Simulation summary

formula & system & theory & remark & ΔG$_{ads}$ (harmonic approximation, 200 °C, 10 Pa) [eV] & ΔG$_{ads}$ (harmonic approximation, 300 °C, 10 Pa) [eV] & ΔG$_{ads}$ (harmonic approximation, 400 °C, 10 Pa) [eV] \\
\hline
MoO$_2$Cl surface species on a Mo$_3$Si(110) slab with silicon termination & - & optB88-vdW//rev-vdW-DF2 & the same calculation in rev-vdW-DF2 missed its lab check on binding energies & -2.77 & -2.47 & -2.18 \\
CH$_3$CCH/Ir(111) adsorption system & - & rev-vdW-DF2 & this method missed its lab check on binding energies & -1.71 & -1.44 & -1.17 \\
C$_2$H$_4$ surface species on a NiSi$_2$(111) slab with silicon termination & - & optB88-vdW//rev-vdW-DF2 & the same calculation in rev-vdW-DF2 missed its lab check on binding energies & 0.11 & 0.36 & 0.61 \\
CH$_3$Br adsorbed on Al$_3$Sc(111) exposing both Al and Sc atoms & - & rev-vdW-DF2 & this method missed its lab check on binding energies & 0.42 & 0.64 & 0.85 \\
NH$_3$ adsorbed on IrAl(110) exposing both Al and Ir atoms & - & rev-vdW-DF2 & this method missed its lab check on binding energies & 0.21 & 0.43 & 0.65 \\
AlH$_2$(N(CH$_3$)$_2$) on NiAl(110) terminated by both Al and Ni & - & optB88-vdW//rev-vdW-DF2 & the same calculation in rev-vdW-DF2 missed its lab check on binding energies & -0.95 & -0.67 & -0.40 \\
SiH3CH3 adsorbed on Ru/Si-terminated CsCl-type RuSi(110) & - & rev-vdW-DF2 & this method missed its lab check on binding energies & -0.46 & -0.21 & 0.03 \\
Al(C2H5)F2 adsorbed on Al/Rh-terminated RhAl(110) & - & optB88-vdW//rev-vdW-DF2 & the same calculation in rev-vdW-DF2 missed its lab check on binding energies & -0.63 & -0.35 & -0.07 \\
SiCl$_2$F$_2$ adsorbed on Si-terminated IrSi(011) (axes b < a < c) & - & r²SCAN+rVV10//rev-vdW-DF2 & the same calculation in rev-vdW-DF2 missed its lab check on binding energies & 0.74 & 0.98 & 1.21 \\
I2 adsorbed on Al-terminated Al3Ta(110) & - & rev-vdW-DF2 & this method missed its lab check on binding energies; some starts fell apart, so it may be short-lived & -0.31 & -0.07 & 0.15 \\
Ti(CH3)Cl3 adsorbed on Si-terminated C49-TiSi2(021) (axes a < c < b) & - & rev-vdW-DF2 & this method missed its lab check on binding energies & 0.78 & 1.01 & 1.25 \\
Al(N(CH3)2)3 adsorbed on Al/Co-terminated CoAl(110) & - & optB88-vdW//rev-vdW-DF2 & the same calculation in rev-vdW-DF2 missed its lab check on binding energies & -1.19 & -0.89 & -0.59 \\
Cu(hfac)2 adsorbed on Al-terminated θ-CuAl2(001) & hfac: hexafluoroacetylacetonate & rev-vdW-DF2 & this method missed its lab check on binding energies & -4.64 & -4.31 & -3.98 \\
surface-bound CH$_3$C(CH$_2$)CH$_3$ on (001)-oriented, Mo/N-terminated beta-phase Mo$_2$N & - & r²SCAN+rVV10//rev-vdW-DF2 & the same calculation in rev-vdW-DF2 missed its lab check on binding energies & -0.40 & -0.13 & 0.14 \\
Ru(acac)2(CO)2 adsorbed on Al-terminated RuAl(100) & acac: acetylacetonate & rev-vdW-DF2 & this method missed its lab check on binding energies & -2.33 & -1.96 & -1.59 \\
AlF$_3$/Mo(111) adsorption system & - & r²SCAN+rVV10//rev-vdW-DF2 & the same calculation in rev-vdW-DF2 missed its lab check on binding energies & -2.53 & -2.27 & -2.01 \\
Rh(EtCp)(CO)2 adsorbed on Rh(111) & - & rev-vdW-DF2 & this method missed its lab check on binding energies & -1.92 & -1.62 & -1.32 \\
AlH$_2$Cl surface species on an Al$_3$Ti(110) slab with aluminum termination & - & RPBE//rev-vdW-DF2 & the same calculation in rev-vdW-DF2 missed its lab check on binding energies & -0.13 & 0.12 & 0.38 \\
CH$_3$ adsorbed on Ti$_5$Si$_3$(0001) exposing both Si and Ti atoms & - & RPBE//rev-vdW-DF2 & the same calculation in rev-vdW-DF2 missed its lab check on binding energies; its magnetic state may differ from rev-vdW-DF2's; the program warned about an electronic state & -1.22 & -0.96 & -0.71 \\
CH$_3$CHCH$_2$ adsorbed at the Si-terminated (011) face of MnP-structured RhSi, with axes b < a < c & - & r²SCAN+rVV10//rev-vdW-DF2 & the same calculation in rev-vdW-DF2 missed its lab check on binding energies & 0.26 & 0.53 & 0.80 \\
CH$_3$CH(CH$_3$)CH$_3$/Ru(0001) adsorption system & - & rev-vdW-DF2 & this method missed its lab check on binding energies & 0.55 & 0.77 & 0.99 \\
CoCp(CO)2 adsorbed on Co/Si-terminated CoSi(100) & - & rev-vdW-DF2 & this method missed its lab check on binding energies & -0.80 & -0.52 & -0.23 \\
CH$_2$CNH adsorbed at the Ni-terminated (100) face of δ-Ni$_2$Si, with axes b < a < c & - & rev-vdW-DF2 & this method missed its lab check on binding energies & -0.67 & -0.39 & -0.12 \\
SiO/W(110) adsorption system & - & RPBE//rev-vdW-DF2 & the same calculation in rev-vdW-DF2 missed its lab check on binding energies & -1.56 & -1.31 & -1.06 \\
AlH2(iPr-amd) adsorbed on Co(0001) & iPr-amd: N,N'-diisopropylacetamidinate & r²SCAN+rVV10//rev-vdW-DF2 & the same calculation in rev-vdW-DF2 missed its lab check on binding energies & -0.83 & -0.51 & -0.19 \\
SiF$_2$I$_2$ adsorbed on NiSi(111) exposing both Ni and Si atoms & - & optB88-vdW//rev-vdW-DF2 & the same calculation in rev-vdW-DF2 missed its lab check on binding energies & 0.65 & 0.91 & 1.17 \\
cyclo[CH(SiH$_3$)CHCHCHCH] on the Si termination of PtSi(011) (axis setting b < a < c) & - & r²SCAN+rVV10//rev-vdW-DF2 & the same calculation in rev-vdW-DF2 missed its lab check on binding energies & -0.95 & -0.66 & -0.38 \\
PH$_3$(ads) on Si-terminated MoSi$_2$(112), tetragonal phase & - & rev-vdW-DF2 & this method missed its lab check on binding energies & 0.51 & 0.72 & 0.94 \\
CH3OH adsorbed on Sc/Si-terminated ScSi(010) (axes c < a < b) & - & optB88-vdW//rev-vdW-DF2 & the same calculation in rev-vdW-DF2 missed its lab check on binding energies; the program warned about an electronic state & 0.16 & 0.39 & 0.62 \\
CH$_3$ adsorbed on Al-terminated γ-TiAl(110) & - & RPBE//rev-vdW-DF2 & the same calculation in rev-vdW-DF2 missed its lab check on binding energies & -0.44 & -0.22 & -0.01 \\
HBr surface species on a Mo$_5$Si$_3$(110) slab with silicon termination & - & rev-vdW-DF2 & this method missed its lab check on binding energies & 0.68 & 0.89 & 1.10 \\
SiCl$_2$(ads) on Si-terminated WSi$_2$(112), tetragonal phase & - & RPBE//rev-vdW-DF2 & the same calculation in rev-vdW-DF2 missed its lab check on binding energies & -0.14 & 0.12 & 0.38 \\